Calculated properties

HSE06 predicts that Ti3GeN4O2 (P1) (remark: doubtful) has a hole mass (harmonic mean over directions) of 1.825 m_e.
optB88-vdW predicts that CdSeTeZn (I2₁2₁2₁, No. 24) has a calculated smallest direct gap of 0.554 eV.
PET-MAD-S 1.6 (machine-learned potential) gives AgAsTe₂Y₂ (I4̄m2, No. 119) (remark: without LO-TO splitting) a top optical phonon of 200 cm⁻¹.
PBEsol predicts that Mg4SnSiO8 (P3m1) has a long-wavelength refractive index (mean over directions) of 1.812 and a birefringence (extraordinary less ordinary index) of 0.066.